YC2 in C2/c; HSE; density of states within about 0.2 eV of the Fermi level: 0.212 states/eV per atom